When SiO2 (P3121) is measured, a = 4.913 Å (low quartz (α-quartz)) and the density is 2.649 g/cm³ (low-temperature quartz). With DFT (PBEsol), we obtain for low quartz (SiO2) a unit cell dimension a of 4.958 angstrom, a lattice constant c of 5.452 angstrom, a volumetric mass density of 2.579 g/cm^3 and an avg. NN distance r_NN of 1.621 angstrom. With DFT (PBEsol), we obtain for PtPdSe4 (space group P21/c) a unit cell dimension a of 5.731 angstrom, a b of 5.863 angstrom, a lattice constant c of 7.808 angstrom, a volumetric mass density of 7.816 g/cm^3, an avg. NN distance r_NN of 2.421 angstrom and a β (conventional cell) of 90.68 degrees.